DFT results

| crystal | space group | case | theory | energy of substitution [eV] |
|---|---|---|---|---|
| ZrPdSi | P31m | silicon-site gallium (next to 6 Pd and 3 Zr), 1 out of 9 | HSE06 hybrid DFT | 0.57 |